DFT results

* Mg3TeSe2 in Cc, Mn on Mg's site: the study of a defect in HSE06 (with r2SCAN+rVV10's lattice and size correction) HSE06 donor charge transition level below the conduction band minimum 3.18 eV, deepest defect energy level above the VBM or below the CBM, whichever is closer (DFT-HSE06) 0.07 eV
* Zn2SnSiAs4 in I-4, Sb on Sn's site: the study of a defect in HSE06 (with r2SCAN's lattice and size correction) HSE06 donor charge transition level below the conduction band minimum 0.23 eV, deepest defect energy level above the VBM or below the CBM, whichever is closer (DFT-HSE06) 0.23 eV